First-principles data

the gas-phase ligand exchange Sc(acac)3 + BH3 → ScH(acac)2 + BH2OC(CH3)(CHC(CH3)(O)) (acac: acetylacetonate) was studied in ωB97X-D3(BJ), where its Sc-H distance (new bond, first product) equals 1.82 Å, its BO_Mayer(Sc–H) of the new bond in product 1 equals 0.94, its Hirshfeld charge of Sc in the first product equals 0.52 e, its r_B–O (new bond in product 2) equals 1.53 Å, its Mayer bond order (MBO) of the newly formed B–O bond in the second product equals 1.58 and its B Hirshfeld charge (product 2) equals 0.06 e.